First-principles data

| Compound | System | Functional | Remark | Result |
|---|---|---|---|---|
| a-InGaZnO (In:Ga:Zn = 3:1:2) | O atom (bonded to 1 In, 1 Ga and 2 Zn; 2.79 Å from the defect) at an O vacancy (charge +2; the missing O was bonded to 1 In and 3 Zn; nearest metals Zn at 2.2 Å, In at 2.3 Å, Zn at 2.5 Å, Zn at 2.5 Å and Zn at 3.4 Å) | r2SCAN | not checked against measurements; a learned potential made the glass; without the cell's charged background, about 0.2 eV higher per unit of positive charge; with the core hole its sign may differ | initial-state contribution to the O 1s binding energy shift from the average over O atoms in the defect-free film 0.31 eV; initial-state O 1s core-level binding energy shift relative to the same atom in the defect-free structure 0.47 eV |
| hydroxylated monoclinic HfO2(-111), with 2.3 terminal OH and 2.3 bridging OH per nm² | band of the bend of OH bonded to two Hf (the 3rd highest in wavenumber of 5 such; one mode per cell) at the reacting site before the step O-H* + O-HfCl3* → (O)2HfCl2* + HCl (earlier: HfCl4 binds at O-H and loses Cl as HCl), 1.3 nm² cell | rev-vdW-DF2 | such values missed their lab check in r2SCAN+rVV10 | ω_harm 763 1/cm |
| pair of bare Ru(0001) and, as its reference, amorphous SiO₂ with 4.1 OH/nm² | initial uptake of RuO4 after the inhibitor acetylacetone (enol) (100 Pa; a layer with a one-molecule gap in each cell wherever it stays), gas-phase precursor at a pressure of 10 Pa | transition-state theory on r²SCAN+rVV10 (no better than guessing on published processes) | this method missed its lab check on sticking probabilities; first steps on ideal surfaces, not a film's selectivity; one patch of a glass that a learned potential made; the limits are for a further step that takes 1 s or no time; the slab has a lower form; this approach missed its lab check on selectivity; uptake on Ru(0001) may be too high | lower bound on log10 of the ratio of uptake rates, Ru(0001) to SiO₂, at 150 °C 11.3; lower bound on log10 of the ratio of uptake rates, Ru(0001) to SiO₂, at 250 °C 10.0; lower bound on log10 of the ratio of uptake rates, Ru(0001) to SiO₂, at 350 °C 9.1; upper limit of log10 of the uptake rate on Ru(0001) over that on SiO₂ at 150 °C 23.4; upper limit of log10 of the uptake rate on Ru(0001) over that on SiO₂ at 250 °C 22.0; upper limit of log10 of the uptake rate on Ru(0001) over that on SiO₂ at 350 °C 21.1 |
| hydroxylated (101) face of α-cristobalite (SiO₂) bearing 4.9 Q³ silanols per nm² | etch step (*O)3Si(CF3) + HF(g) + H2O(g) → (*O)2SiF(CF3) + *OH + H2O(g) (HF breaking the Si-O back bond, with H2O as the proton's relay), periodic slab with a lateral area of 1.63 nm² | HSE06-D3(BJ)//r²SCAN+rVV10 with a ωB97M-V cluster correction | r2SCAN+rVV10 missed its lab check on barriers; a lower path may exist; the product is barely a minimum; the saddle may be that of another motion | E(TS) − E(adsorbed products) 0.01 eV |
| α-Al₂O₃ | vacant O site (Va_O), charge -1, spin 1/2, about C1 symmetry, nucleus: Al with 5 O at 1.89 to 2.04 Å, with the most spin | r²SCAN on HSE06 geometries | this charge is never the stable one; the isotropic part lacks core polarization | isotropic hyperfine parameter a for ²⁷Al 714 MHz; ²⁷Al anisotropic hyperfine constant b (A∥ = a + 2b) 22.5 MHz |
| TiO₂ in the rutile structure with O partially replaced by N and F (1 and 1, respectively, in 16 formula units) | lowest arrangement found, stress-free, space group Fmm2, the ideal rutile cell's axes a ≤ b | PBEsol | not checked against measurements | a-axis lattice constant 4.603 Å; lattice parameter b 4.603 Å; cell length c 2.947 Å; volume per formula unit 31.22 Å^3; maximum deviation of the cell angles from 90° 0.6 degrees |
| amorphous In-Ga-Zn oxide (In:Ga:Zn = 3:1:1) | O atom (bonded to 2 In and 1 Ga; 3.12 Å from the defect) at interstitial H (charge -1; as a hydroxyl; nearest metals Ga at 2.5 Å, In at 2.7 Å, In at 3.0 Å, In at 3.0 Å and In at 3.3 Å) | LAK on r²SCAN geometries | such values missed their lab check; a learned potential made the glass; it may ionize in a larger cell; metals trap two of the electrons, and in HSE06 such forms are almost never as stable as charge +1; includes a lasting rearrangement of the glass | C_Q (e²qQ/h) of ¹⁷O 2.75 MHz |
| amorphous indium gallium zinc oxide with In:Ga:Zn = 5:1:6 | - | HSE06 | a learned potential made the glass; not checked against measurements | ⟨m_e*⟩ 0.237 m0 |